| Compound | Space group | Case | Theory | Result |
|---|---|---|---|---|
| Mo1 Nb1 Se2 Te2 | - | isolated sheet, -3% in-plane biaxial strain | r²SCAN+rVV10 | calculated bandgap 0.00 eV |
| Ag1 Br1 I1 K1 | R3m | - | MACE-MPA-0 (machine-learned potential) | second-order elastic constant C11 -4.41 GPa; second-order elastic constant C12 45.21 GPa; second-order elastic constant C13 14.91 GPa; second-order elastic constant C33 27.67 GPa; second-order elastic constant C44 -6.09 GPa |
| Ga2NBr | P-6m2 | - | HSE03 | calculated lowest direct bandgap 1.218 eV |
| Cd2 O1 S1 | P3m1 | under biaxial strain of +3.6% in the (0001) plane | hybrid DFT (HSE06) | calculated bandgap 0.87 eV |